crystal  space group  functional  modulus of rigidity [GPa]  elastic modulus [GPa]
orthorhombic CeScPaO6  Imm2, no. 44  r2SCAN+U  77  206
cubic Tl3TaS4  I-43m, no. 217  r2SCAN+rVV10  7  19
trigonal LuCuTe2  P3m1, no. 156  r2SCAN  27  69
orthorhombic GdOs2B2  Fddd, no. 70  r2SCAN  63.4  173
monoclinic CsAuCd2P2  C2/m, no. 12  r2SCAN+rVV10  16  41
cubic Gd2RhIr  Fm-3m, no. 225  r2SCAN  39.9  108
orthorhombic Pt2B  Pnnm, no. 58  r2SCAN  63  175
hexagonal Hf2OS  P63/mmc, no. 194  PBE  83.5  215